Computed values

PBEsol+D3 run on ZnGa2S4 (I-42m, No. 121) (remark: doubtful: it includes the strain energy of another functional's geometry) finished: energy relative to the I-4 phase = 5.05 meV atom⁻¹
DFT-PBEsol run on Ti4Nb4Si5Ge3 (Pm, No. 6), +1.5% uniaxial strain along [100], other dimensions held finished: mean NN distance = 2.589 angstrom, shortest Ge–X distance (X in the first shell) = 2.553 angstrom, longest Ge–X distance (X = first-shell neighbor) = 3.107 angstrom
PBE+U run on InFeO3 (Pm-3m, No. 221) finished: near-Fermi-level density of states (DOS, window half-width ≈ 0.2 eV) = 0.256 states/eV per atom, DOS spin polarization near E_F = 32.35 %, largest local magnetic moment (spin contribution) = 4.052 μB
DFT-PBEsol run on ScTaO4 (Pnc2), -1.6% uniaxial strain along [001] (remark: without LO-TO splitting) finished: highest phonon wavenumber at q = 0 (without LO–TO splitting) = 845 cm⁻¹